Computed values

Q: What does one-shot HSE06 on r2SCAN+rVV10 orbitals and geometries give for a freestanding (1̄11)-oriented monoclinic ZrO₂ (P21/c) thin film with a thickness of 6 cation layers (clean surfaces, 2 In substituting for Zr and 1 O vacancy per 44 Å² cell, dopants in the subsurface (second) cation layer) (remark: not checked against measurements; includes a move of the O vacancy to the surface)?
A: The solution energy (taking up bixbyite In2O3 and giving off monoclinic ZrO2) is 0.709 eV per In.

Q: What does HSE06 give for a Pt substitutional on Ga in zinc-blende GaAs (charge 0, spin 3/2, about Td symmetry, nucleus: As with 1 Pt at 2.44 Å and 3 Ga at 2.45 to 2.46 Å, 2.44 Å from the atom with the most spin, mean of 4 alike) (remark: the ground state is unsure; the isotropic part lacks core polarization; in a test radical the isotropic part was over 25% off the all-electron value)?
A: The isotropic ⁷⁵As hyperfine coupling a is 64.6 MHz and the axial ⁷⁵As hyperfine coupling b (A∥ = a + 2b) is 22.5 MHz.

Q: What does r2SCAN+rVV10 give for the etch step *RuF4 + *F → RuF5(g) (the Ru is an adatom, and takes F from the terrace) on RuAl(110) with 9.0 F per nm² on its terrace (1.00 nm² cell) (remark: not checked against measurements; r2SCAN+rVV10's magnetism here may be an artefact; the initial surface has a lower form)?
A: The reaction energy (to the adsorbed product in its lowest form found) is 0.49 eV.

Q: What does rev-vdW-DF2//r2SCAN+rVV10 give for the removal of one surface atom as H2O(g) on fluorinated (0001)-oriented α-phase Al₂O₃ with 15.3 bridging F nm⁻², loaded with 5.8 HF nm⁻² (simulation cell with a 1.37 nm² cross-section parallel to the surface) (remark: not checked against measurements; a rebuilt layer, which a real surface needn't reach; an upper bound)?
A: The removal energy (at the easiest site found, with any ligands taken from the surface) is 1.69 eV.

Task: estimate the PBEsol at r2SCAN's lattice result for a Zr–N defect pair (Zr(Al)–Nᵢ) in wurtzite AlN in P6₃mc (charge -2, Cs symmetry, local vibrational mode: the 2nd highest of 3, mostly of atoms other than the defect's N).
Answer: harmonic wavenumber (72-site cell, one k-point) 992 cm-1

Task: estimate the r²SCAN result for Cd on Ga's site next to interstitial Be in wurtzite GaN in P63mc (charge +1, C1 but nearly Cs symmetry, local vibrational mode: the 3rd highest of 7, in a phonon gap).
Answer: share of the mode's kinetic energy (on the defect's Be) 0.18, share of the mode's kinetic energy (on an N 1.68 Å from the defect's Be) 0.18, share of the mode's kinetic energy (on an N 1.60 Å from the defect's Be) 0.17, share of the mode's kinetic energy (on an N 1.67 Å from the defect's Be) 0.15, share of the mode's kinetic energy (on a nearby N) 0.08 and share of the mode's kinetic energy (on a Ga 2.21 Å from the defect's Be) 0.02

Task: estimate the RPBE on rescaled r2SCAN geometries result for a neutral Ti vacancy defect in CoTi in Pm3̄m (after reconstruction, one Co atom transferred from its own sublattice to the Ti sublattice, pure titanium as the reference for the removed Ti) (remark: not checked against measurements; run without spin, though r2SCAN and PBEsol would make the crystal ferromagnetic; the whole cell distorts around the lone vacancy, so it may depend much on the cell's size).
Answer: formation energy 1.43 eV

Q: What does ωB97M-V/SMD//B3LYP-D4 give for TS2 for H₃O⁺-promoted hydrolytic cleavage of the Si–O bond of Si(OH)F₂–OSiH₃, a cluster model of SiO₂, in water (2 further explicit waters, etchant at 1 mol/L, associative path; at this point: H transfer)?
A: The Si-O Wiberg bond order (bond to the leaving group) is 0.47, the intrinsic atomic orbital charge on the central Si is 2.01 e and the intrinsic atomic orbital charge on the leaving O is -0.89 e.

Q: What does PBE0-D3(BJ)/SMD//B3LYP-D4 give for the aqueous cleavage of the Mo-O bond of MoO2(OH)-OMoO2OH (a cluster model of MoO3) by OH⁻ (2 further explicit waters, etchant at 1 mol/L, hydrolysis) (remark: this method missed its lab check; the metal has fewer neighbors than in many solids, so may react far more easily than its film; the metal may hold too few waters; ωB97M-V's barriers on metals are below measured ones; forms with a further bridge, which can be much lower, were left out)?
A: The Gibbs energy barrier at 25 °C (largest rise from the reactants or any minimum reached first) is 37.5 kJ/mol and the log10 of the Eyring rate per bond in s⁻¹ (25 °C, 1 mol/L of etchant) is 6.2.

Task: estimate the r²SCAN result for a N–Nb defect pair (N(O)–Nb(Sn)) in rutile SnO₂ (charge 0, Cs symmetry, local vibrational mode: the only one, mainly a stretch of Nb-N) (remark: its lab check passed, but had no case like this).
Answer: harmonic wavenumber 892 cm-1 and harmonic wavenumber (¹⁵N in place of ¹⁴N at the defect's N) 868 cm-1

Q: What does DD-PBE0 on HSE06 geometries give for a C–Ti defect pair (C(Si)–Ti(Si)) in 4H-SiC in P6₃mc (4H polytype, charge -1, spin 1/2, on the quasi-cubic site of Si and the quasi-cubic site of Si, about C1 symmetry, nucleus: Ti with 4 C at 2.05 to 2.10 Å, part of the defect and with the most spin) (remark: transition-metal guests' couplings missed their lab check; much of the isotropic part may be the PAW potential's error; the orbital term is left out, and may be large)?
A: The isotropic ⁴⁷Ti hyperfine coupling a is 21.2 MHz.

Task: estimate the r²SCAN result for a Zn atom (with a share of the trapped electrons; neighbours O at 1.99, 2.04 and 2.09 Å; nearest metal Ga at 2.36 Å; 4.92 Å from the defect) at interstitial H (charge -1; as a hydroxyl; nearest metals Zn at 2.4 Å, Ga at 2.4 Å, Ga at 2.6 Å, Ga at 2.8 Å and Zn at 3.1 Å) in amorphous In-Ga-Zn oxide (In:Ga:Zn = 1:3:6) (remark: such values missed their lab check; a learned potential made the glass; metals trap two of the electrons, and in HSE06 such forms are almost never as stable as charge +1).
Answer: quadrupole coupling C_Q of ⁶⁷Zn 30.6 MHz and field-gradient asymmetry η 0.50

Task: estimate the r2SCAN+rVV10//rev-vdW-DF2 result for the reaction Ni(CH2CHCH2)(Cp)* → Ni(CH2CHCH2)* + (Cp)* on Si-terminated NiSi2(111) precovered with 7.8 Cl per nm² (1.15 nm² cell) (remark: the same calculation in rev-vdW-DF2 missed its lab check on clean surfaces' barriers; the surface itself rearranges; the layer rearranges into a higher form than its reference, and a lower one may exist; DFT didn't follow the whole path; it binds differently on the clean surface; the clean surface's value is doubtful).
Answer: energy of the transition state less that on the clean surface, both relative to the gas 3.39 eV

Q: What does LAK ΔSCF on r2SCAN geometries give for the nearest metal to an H on metal at an O vacancy holding one H (charge -1; with two electrons trapped on metals) in a-InGaZnO (In:Ga:Zn = 1:1:2) (remark: not checked against measurements; a learned potential made the glass; without the cell's charged background, about 0.2 eV higher per unit of positive charge; some sites may ionize in a larger cell; some sites include a lasting rearrangement of the glass; most sites are probably less stable than at charge +1)?
A: The core-level Zn 2p binding-energy shift (relative to its element's mean in the defect-free film, mean over 18 sites where that is Zn) is 0.09 eV, the core-level Zn 2p binding-energy shift (relative to its element's mean in the defect-free film, lowest of 18 sites where that is Zn) is -0.61 eV and the core-level Zn 2p binding-energy shift (relative to its element's mean in the defect-free film, highest of 18 sites where that is Zn) is 0.61 eV.

Q: What does HSE06 on r2SCAN+rVV10 geometries give for rock salt GaN with Cr on 8.33% of the cation sites (stress-free, one quasi-random Ga44Cr4N48 cell) (remark: not checked against measurements; an electronic state is unsure)?
A: The highest filled level relative to the wurtzite phase's (aligned at the anions) is -1.20 eV and the lowest empty level relative to the wurtzite phase's (aligned at the anions) is -1.00 eV.

Task: estimate the rev-vdW-DF2 result for NH₂NH(ads) on Cl-precovered Mo(321) with an Cl areal density of 7.2 × 10^14 cm⁻² (1.11 nm² of surface per periodic cell).
Answer: shortest bond from adsorbate N to surface Mo 2.14 Å, N-H bond length within the adsorbate 1.03 Å and N-N bond length within the adsorbate 1.45 Å

Q: What does RPBE//rev-vdW-DF2 give for PtF₆ on the Si-terminated PtSi(011) surface (axes b < a < c) with a precoverage of 5.1 F per nm² (1.58 nm² of surface per periodic cell) (remark: the same calculation in rev-vdW-DF2 missed its lab check on clean surfaces; the surface itself rearranges; an adsorbed state may be short-lived)?
A: The adsorption energy (negative if bound) is -2.67 eV.

Task: estimate the DD-r2SCAN result for a Mg substitutional on Ge in α-quartz GeO₂ (m = 4 μB (q = +2) and 3 μB (q = +1), metastable geometry for q = +2 and +1) (remark: the same atoms are lower as another defect; such values missed their lab check).
Answer: emission width at 0 K (electron capture at charge +2) 0.54 eV

Task: estimate the PBE0-D3(BJ)//ωB97X-D3(BJ) result for the reactant complex (RC) for the insertion reaction Al(CH₃)₂Cl + GeH₂ → Al(GeH₂CH₃)(CH₃)Cl in the gas phase (singlet state) (remark: not checked against measurements).
Answer: enthalpy at 298 K relative to the separated reactants -124.6 kJ/mol

Task: estimate the PBE0-D3(BJ)/SMD//B3LYP-D4 result for the aqueous cleavage of the Si-N bond of SiF3-NHSiF3 (a cluster model of silicon nitride) by H3PO4 (3 further explicit waters, etchant at 1 mol/L, associative path) (remark: this method missed its lab check).
Answer: Gibbs energy of the third intermediate relative to the separated reactants (adduct, 25 °C) -8.7 kJ/mol, Gibbs energy of the fourth transition state relative to the separated reactants (Si-N breaks and H transfer, 25 °C) 5.4 kJ/mol and Gibbs energy of the product complex relative to the separated reactants (25 °C) -14.8 kJ/mol

Task: estimate the r2SCAN+rVV10 result for the reaction O-H* + O-SnMe(NMe2)2* → (O)2SnMe(NMe2)* + HNMe2 (later ligand exchange; following O-H* + SnMe(NMe2)3 → O-SnMe(NMe2)2* + HNMe2; the grafted Sn is bonded to one O of the surface) on amorphous SiO₂ with a surface OH density of 4.1 nm⁻² (calculated in a cell of 1.45 square nanometers) (remark: one patch of a glass that a learned potential made).
Answer: zero-point correction to the activation barrier -0.07 eV and zero-point correction to the reaction energy (to the separated products) 0.00 eV

Task: estimate the r2SCAN+rVV10 result for the band of the symmetric Pt-C stretch of CH3 bonded to Pt (one mode per cell) at the reacting site after the step Pt(MeCp)Me3 → C9H15Pt* + H* (Pt(MeCp)Me3 dissociates at a C-H bond of the ring's methyl) on Ir(111) covered by a quarter monolayer of fcc-hollow O in a (2×2) structure (cell covering 1.0 square nanometres) (remark: not checked against measurements; the product may have lower forms).
Answer: infrared intensity (per cell, field normal to the surface) 4.9 km/mol

Q: What does HSE06 give for Pt on Si's site next to S on Si's site in diamond cubic Si in Fd-3m (net spin 0 μB at charge +2 and 1 μB at charge +1)?
A: The transition level above valence band (+2/+1) is 0.29 eV and the transition level below conduction band (+2/+1) is 0.85 eV.

Q: What does HISS give for Si_Hf near the interface of amorphous SiO₂ capped with orthorhombic Hf₀.₅Zr₀.₅O₂(100) (6.3 Å into the orthorhombic Hf0.5Zr0.5O2 from interface 1, at a site bonded to 7 O, Fermi level at the VBM of orthorhombic Hf0.5Zr0.5O2, against Si and hcp Hf) (remark: one site in one model; a hybrid's energy for a metal is a doubtful reference; not checked against measurements)?
A: The formation energy (charge +2) is 1.34 eV, the formation energy (charge +1) is 3.22 eV, the formation energy (charge 0) is 4.70 eV, the formation energy (charge -1) is 10.53 eV and the formation energy (charge -2) is 16.30 eV.